We ran WC on Ca2CuAgTe2F2 (P-4m2) (remark: doubtful: it includes the strain energy of another functional's geometry) and found that its mixing enthalpy with respect to P4/nmm CaCuTeF and P4/nmm CaAgTeF is 20.43 meV per atom.